First-principles data

| Crystal | Space group | Theory | Result |
|---|---|---|---|
| BiSI | P3m1 | r2SCAN+rVV10 | highest hole effective mass in any crystal direction 1.59 m₀; splitting between the top two valence bands at the VBM 0.52 eV; smallest splitting between the lowest and next conduction bands near the conduction band minimum 0.68 eV; minimum energy spacing between the highest and second-highest valence bands near the band edge 0.35 eV |
| cation-ordered wurtzite Zn3WN4 | - | r2SCAN | highest hole effective mass in any crystal direction 1.76 m₀; splitting between the top two valence bands at the VBM 0.52 eV; smallest splitting between the lowest and next conduction bands near the conduction band minimum 0.00 eV; minimum energy spacing between the highest and second-highest valence bands near the band edge 0.42 eV; larger of the average electron and hole effective masses 1.55 m₀; ratio of the larger to the smaller of the average electron and hole effective masses 1.30 |
| TlBiS2 | R3m, no. 160 | r2SCAN+rVV10 | highest hole effective mass in any crystal direction 0.34 m₀; splitting between the top two valence bands at the VBM 1.65 eV; smallest splitting between the lowest and next conduction bands near the conduction band minimum 1.54 eV; minimum energy spacing between the highest and second-highest valence bands near the band edge 1.53 eV; heaviest directional mass among electrons and holes 0.34 m₀ |
| Na2ZrO3 | C2/m, no. 12 | r2SCAN+rVV10 | highest hole effective mass in any crystal direction 6.01 m₀; splitting between the top two valence bands at the VBM 0.11 eV; smallest splitting between the lowest and next conduction bands near the conduction band minimum 0.53 eV; minimum energy spacing between the highest and second-highest valence bands near the band edge 0.00 eV |
| Sn2SeS | R3m, no. 160 | r2SCAN | highest hole effective mass in any crystal direction 0.24 m₀; splitting between the top two valence bands at the VBM 2.71 eV; smallest splitting between the lowest and next conduction bands near the conduction band minimum 1.14 eV; minimum energy spacing between the highest and second-highest valence bands near the band edge 2.59 eV; heaviest directional mass among electrons and holes 0.24 m₀ |
| PbBr2 | R-3m | r2SCAN+rVV10 | highest hole effective mass in any crystal direction 1.468 m₀; splitting between the top two valence bands at the VBM 0.90 eV; avg. intralayer hole eff. mass 1.32 m₀ |
| Li3MnCuAs2 | Pmm2, no. 25 | r2SCAN | highest hole effective mass in any crystal direction 3.39 m₀; splitting between the top two valence bands at the VBM 0.16 eV; smallest splitting between the lowest and next conduction bands near the conduction band minimum 0.06 eV; minimum energy spacing between the highest and second-highest valence bands near the band edge 0.09 eV; energy separation between the CBM and the opposite-spin conduction band edge 0.00 eV; depth of the highest opposite-spin valence state below the valence band maximum 0.00 eV |
| NaCaIBr2 | Cmcm, no. 63 | r2SCAN+rVV10 | highest hole effective mass in any crystal direction 20.37 m₀; splitting between the top two valence bands at the VBM 0.15 eV; smallest splitting between the lowest and next conduction bands near the conduction band minimum 0.04 eV; minimum energy spacing between the highest and second-highest valence bands near the band edge 0.00 eV; energy separation between the CBM and the opposite-spin conduction band edge 0.00 eV; depth of the highest opposite-spin valence state below the valence band maximum 0.00 eV |
| ScSbO4 | P2/c, no. 13 | r2SCAN | highest hole effective mass in any crystal direction 5.20 m₀; splitting between the top two valence bands at the VBM 0.56 eV; smallest splitting between the lowest and next conduction bands near the conduction band minimum 1.15 eV; minimum energy spacing between the highest and second-highest valence bands near the band edge 0.00 eV; energy separation between the CBM and the opposite-spin conduction band edge 0.00 eV; depth of the highest opposite-spin valence state below the valence band maximum 0.00 eV |
| PtSnS | R3, no. 146 | r2SCAN+rVV10 | highest hole effective mass in any crystal direction 0.47 m₀; splitting between the top two valence bands at the VBM 0.67 eV; smallest splitting between the lowest and next conduction bands near the conduction band minimum 0.01 eV; minimum energy spacing between the highest and second-highest valence bands near the band edge 0.31 eV; heaviest directional mass among electrons and holes 0.98 m₀ |
| α-CsPbI3 | Pm-3m | r2SCAN | highest hole effective mass in any crystal direction 0.172 m₀; splitting between the top two valence bands at the VBM 0.93 eV |
| NaHf2N3 | I4/mmm, no. 139 | r2SCAN | highest hole effective mass in any crystal direction 1.132 m₀; splitting between the top two valence bands at the VBM 0.00 eV |